Computed values

formula; space group; case; method; remark; result
AlCo2Pr2; Immm, orthorhombic; -; DFT (r2SCAN); 4f moments left out; "site magnetic moment (max.) 1.53 Bohr magnetons; saturation magnetisation μ_0M_s 0.26 T; magnitude of the spin polarisation P at the Fermi energy 5 %; magnetic energy difference ΔE = E_other − EFM (lowest-energy other order) 20 meV per magnetic atom"
Ti7MnF24; P-1, triclinic; -; r2SCAN+U; -; "modulus of elasticity in shear 24 GPa; Young's modulus 47 GPa"
Ti2GeSi3; C2221, orthorhombic; -; DFT-LDA; -; ΔHf -0.61 eV per atom
RuSr16Si7O32(101) surface; P1, triclinic; -; DFT (r2SCAN); may be polar; E_surf 0.95 J/m^2
GaCd3SbTe3; R3m, rhombohedral; neutral tellurium vacancy, Te-rich chemical potentials; r2SCAN+rVV10; -; defect formation enthalpy ΔHf 2.56 eV
alpha-AlCaF5(11-2) surface; -; -; DFT (r2SCAN); -; "CO adsorption energy E_ads from the exchange-correlation functional used in this trial -0.313 eV; bond length of adsorbed CO 1.122 Å"
BiZnK(0001) surface; P-6m2, hexagonal; -; RPBE; -; vacuum work function 1.72 eV
sulvanite-type TaCu3S4(100) surface; -; -; DFT (r2SCAN); -; "depth of the valence band maximum below the vacuum level in semilocal DFT 4.74 eV; electron affinity Eea calculated with a semilocal XC functional 2.62 eV"